## Al3NbO7 (Pnma, orthorhombic)
r2SCAN+D3(BJ)-ATM results
volume: 12.5 Å³ per atom